DFT (PBEsol) run on Os1 Pd4 Ru2 (C2/m, monoclinic) finished: computed bandgap energy = 0.00 eV
r2SCAN-L run on B2 Cr1 Ta2 (P4/mbm, tetragonal) finished: DOS near E_F (about ±0.4 eV) = 0.286 states/eV per atom
optB86b-vdW run on Mo4ReS8Se2 (Cm), sheet, 1 layer finished: work function = 4.18 eV
DFT (r2SCAN) run on Al4 Cr1(101) surface (I4/m, tetragonal), film thickness 12.1 Å finished: net magnetization = 0.56 μB/atom
PBEsol+D3(BJ) run on Cu1 Ga2 Te4 (P4̄2m, tetragonal) finished: DOS near E_F (about ±0.4 eV) = 0.464 states/eV per atom
r2SCAN+D3(BJ)+SOC run on CrB-type NbB, palladium-on-niobium substitution, on 1 of 14 sublattice sites finished: substitution energy = 2.72 eV
r2SCAN+D3(BJ)-ATM run on Al2 Cu1 Zr1 (P4/mmm, tetragonal), gallium-on-aluminum substitution, on 1 of 16 sublattice sites finished: DOS near E_F (about ±0.4 eV) = 0.375 states/eV per atom
HSE06+D3 run on Mo2 Nb2 O11 (R3̄m, rhombohedral) finished: electron effective mass = 0.67 m_0
rVV10 run on IrNi2 (I4/mmm) finished: DOS near E_F (about ±0.2 eV) = 1.723 states/eV per atom, average electron speed at the Fermi level = 2.965 10⁵ m/s
DFT (PBEsol) run on K2BaMo2O8 (R-3m), neutral Ba-on-K antisite, 26-atom cell finished: cell spin magnetic moment = 0.999 μB, highest spin moment of any atom = 0.312 μB
r2SCAN+D3(BJ) run on Cu2 In3 (P3̄m1, trigonal), tin-on-indium substitution (11-fold site), on 1 of 18 sublattice sites finished: DOS near E_F (about ±0.4 eV) = 0.322 states/eV per atom
GFN1-xTB (tight binding) run on Co1 Nb3 S6 (P6₃22, hexagonal), tin-on-cobalt substitution, on 1 of 4 sublattice sites finished: DOS near E_F (about ±0.4 eV) = 0.943 states/eV per atom
hybrid DFT (HSE06) run on ordered IrIn₀.₂Al₀.₈(101) surface (P4/mmm, tetragonal), film thickness 8.8 Å (remark: doubtful) finished: work function = 3.85 eV
hybrid DFT (HSE06) run on Co4 Mo1 Ti5 (P4/mmm, tetragonal), neutral titanium vacancy (site 1 of 3), supercell size: 40 atoms finished: DOS near E_F (about ±0.4 eV) = 0.623 states/eV per atom
PET-MAD-S 1.6 (machine-learned potential) run on wolframite-type MgMoO₄ (remark: without LO-TO splitting) finished: maximum zone-center phonon frequency (no LO-TO splitting) = 873 cm^-1
mBEEF run on ordered Hf₀.₂₅Zr₀.₇₅C (R3̄m, rhombohedral), phosphorus-on-carbon substitution (next to 6 Zr), on 1 of 16 sublattice sites finished: DOS near E_F (about ±0.4 eV) = 0.144 states/eV per atom
DFT-LDA run on c-Zr₃N₄ (I4̄3d, cubic), magnesium-on-zirconium substitution, on 1 of 12 sublattice sites (remark: doubtful: it includes the strain energy of another functional's geometry) finished: substitution energy = 4.38 eV
MACE-MPA-0+D3(BJ) (machine-learned potential) run on Au1 S4 Sc1 Sn1 (Imma, orthorhombic) finished: θ_D from the mean sound velocity = 223.0 K
SevenNet-0 (machine-learned potential) run on O3 Pt2 S5 Ti2 (Cm, monoclinic) (remark: doubtful: the cell and its end members may not have kept one structure) finished: mixing energy relative to TiPtO₄ and TiPtS₄ in the I41md structure = 23.35 meV atom⁻¹
DFT (r2SCAN) run on Ga1 Nb6 Pd1 (Pm3̄, cubic), neutral niobium antisite on the gallium site, supercell size: 32 atoms finished: DOS near E_F (about ±0.4 eV) = 1.084 states/eV per atom
DFT (PBEsol) run on In2Al3P4Sb (R3m), (11-20) surface, 8.2 Å film finished: surface energy σ = 0.68 J/m2
LDA (VWN) run on Al1 Pd2, film, in (001) orientation,, ~15 Å thick (remark: doubtful) finished: DOS near E_F (about ±0.2 eV) = 0.355 states/eV per atom
DFT (r2SCAN) run on Au1 Ni4 Ti1 (F4̄3m, cubic), neutral interstitial hydrogen atom, supercell size: 24 atoms finished: DOS near E_F (about ±0.4 eV) = 0.671 states/eV per atom
PBEsol+DMFT run on NbVS5 (P21/m), sheet, 1 layer finished: max. long-lived d moment (PM state) = 0.642 μB, maximum instantaneous local moment of a d shell = 1.877 μB, mass enhancement factor = 1.647